Compound, Space group, Theory, Formation energy [eV atom⁻¹]
In4NSb3, Pmm2, r²SCAN+D3(BJ)-ATM, -0.01